trigonal Ti$_{4}$Nb$_{2}$N$_{7}$ (No. 164) by r²SCAN -> modulus of elasticity in shear 175 GPa, Young's modulus E 439 GPa
orthorhombic CsTiTaO$_{5}$ (No. 62) by HSE06 -> computed E$_{g}$^dir 5.23 eV, computed energy gap including spin-orbit interaction 5.05 eV, volumetric mass density 5.86 g/cm^3, E$_{hull}$ (compound itself excluded from the hull) 30 meV per atom
RbK₆Li₅Ba₅Zn₆GeF₃₆ (Cm) by r²SCAN -> computed E$_{g}$^dir 4.53 eV
half-Heusler TiNiSb by r²SCAN -> magnetic moment per atom 0.00 μB/atom
orthorhombic ScInI$_{6}$ (No. 58) by r²SCAN -> volumetric mass density 4.44 g/cm^3, E$_{hull}$ (compound itself excluded from the hull) 40 meV per atom, cohesion energy 2.75 eV atom⁻¹
cubic Sc$_{4}$Hf$_{3}$ZrFe$_{16}$(110) surface (No. 215) by r²SCAN -> E$_{surf}$ 2.44 J/m2
rhombohedral BeS (No. 160), S-site Br by the study of a defect in HSE06 (with r2SCAN's lattice and size correction) -> Br donor level below the conduction band minimum (HSE06) 0.45 eV, HSE06 acceptor ionisation energy of the defect, measured from the top of the valence band 4.00 eV, ionisation energy of the defect's deepest level with respect to the nearer band edge (HSE06) 0.45 eV
Na3PO4 (P-43n) by r²SCAN -> heat of formation -2.33 eV atom⁻¹; vs measured: Na3PO4 (P-421c): formation enthalpy = -457 kcal/mol, or -2.48 eV/atom (298 K)
monoclinic Li$_{4}$Ca$_{3}$Si$_{2}$N$_{6}$ (No. 15) by r2SCAN+rVV10 -> heat of formation -1.19 eV atom⁻¹
La8Sc8SbAsSe20Br2 (P1), (01-1) surface by r²SCAN -> E$_{surf}$ 0.56 J/m2
monoclinic Ba$_{7}$Bi$_{8}$GeCl$_{40}$ (No. 3) by HSEsol -> heat of formation -1.62 eV atom⁻¹
rhombohedral BaCN$_{2}$ (No. 166) by HSEsol -> computed E$_{g}$^dir 5.01 eV, computed energy gap including spin-orbit interaction 3.95 eV, volumetric mass density 3.71 g/cm^3, E$_{hull}$ (compound itself excluded from the hull) -427 meV per atom; vs measured: BaCN2 (orthorhombic, Pn21a or Pnma): density = 3.11 g/cm³ (single crystal, X-ray density, X-ray diffraction)
orthorhombic YScAl (No. 62) by r²SCAN -> K$_{0}$ 64 GPa
rhombohedral Mg$_{3}$B$_{4}$ (No. 166) by r²SCAN -> average volume per atom 11.3 Å³ per atom
orthorhombic PdS2 (Pbca), scheme: MBD-FI, parts: layers by HSE06+TS (on r2SCAN+rVV10's structures) -> exfoliation energy per unit area (HSE06+TS-vdW) 20.3 meV/Å^2
rock-salt RbBr (No. 225) by r2SCAN+rVV10 -> heat of formation -1.98 eV atom⁻¹; vs measured: formation enthalpy = -389.2 kJ/mol (298 K)